Simulation summary

## As dangling bond (backed by two Ga and one Al) with added NH2 near the interface of Al2O3 on As-terminated GaAs(001), in GaAs, 1.0 Å from the lower As-terminated GaAs(001)/Al<sub>2</sub>O<sub>3</sub> interface (no. 2)
HSE06 results
remark: one site in one model; one charge is only metastable; a lower structure may be missing; the passivant also bonds to other atoms; includes a wider rearrangement of the stack; this method missed its lab check
transition level above valence band of GaAs (+2/0): -0.76 eV
transition level above valence band of GaAs (+1/0): -1.57 eV